Calculated properties

Calculations on the In_Si substitutional defect at a (0001) double Shockley SF (DSSF) with (6,2) stacking in hexagonal silicon carbide (SiC) (P6₃mc) (4H host, Zhdanov sequence running toward the Si-terminated surface, -1 charge state, energy zero at its bulk hexagonal site on the polar SF's lower-energy side) with PBEsol on rescaled r2SCAN geometries (VASP) (remark: not checked against measurements; uncertain by about 0.01 eV from the potential step across the fault) yield a segregation energy E_seg (negative if favorable) in locally cubic stacking, 0.9 Å from the fault center on the anion-face side of 0.217 eV, a segregation energy in a cubic-stacked layer 1.6 Å from the fault centre towards the cation face of 0.151 eV and a segregation energy in a cubic-stacked layer 4.1 Å from the fault centre towards the cation face of 0.081 eV.
Calculations on substitutional B on the Ga site at the (111) intrinsic stacking fault in cubic gallium phosphide (GaP) (F4̄3m) (charge q = 0, vs. the same site in the bulk crystal) with PBEsol on rescaled r2SCAN geometries (VASP) (remark: not checked against measurements) yield a site energy at 0.4 Å from the fault center toward the cation face (hexagonal stacking) of 0.040 eV, a segregation energy E_seg (negative if favourable) in locally hexagonal stacking, 2.8 Å from the fault centre on the anion-face side of 0.062 eV and a segregation energy in a cubic-stacked layer 3.6 Å from the fault centre towards the cation face of -0.010 eV.
With r2SCAN (VASP), we obtain for As substituting for Ga at the (110) antiphase boundary in cubic gallium arsenide (GaAs) (F4̄3m) (slid along the fault plane from the ideal geometry, net charge 0, vs. the equivalent bulk site) (remark: not checked against measurements; the reference site may not be converged) a site energy ΔE with a coordination shell of 1 Ga and 3 As, 0.9 Å from the central plane of the planar defect of -0.335 eV, an E_seg (3.0 Å from the fault midplane, coordinated by 4 As) of -0.181 eV, an E_seg (5.0 Å from the fault midplane, coordinated by 4 As) of -0.008 eV and an E_seg (7.0 Å from the fault midplane, coordinated by 4 As) of -0.084 eV.
Calculations on substitutional Se on the Ge site at the (111) intrinsic stacking fault in cubic germanium (Ge) (Fd3̄m) (charge q = 0, vs. the same site in the bulk crystal) with PBEsol on rescaled r2SCAN geometries (VASP) (remark: not checked against measurements; the reference site may not be converged) yield a site energy at 0.4 Å from the fault center (hexagonal stacking) of -0.275 eV and a site energy at 2.9 Å from the fault center (hexagonal stacking) of -0.045 eV.
With r2SCAN (VASP), we obtain for interstitial Na at the (111) extrinsic stacking fault in cubic silicon (Si) (Fd3̄m) (+1 charge state, referenced to its preferred site in the bulk) (remark: not checked against measurements) an E_seg (0.4 Å from the fault midplane, coordinated by 4 Si) of -0.021 eV, an E_seg (3.1 Å from the fault midplane, coordinated by 6 Si) of -0.724 eV and an E_seg (5.9 Å from the fault midplane, coordinated by 4 Si) of -0.012 eV.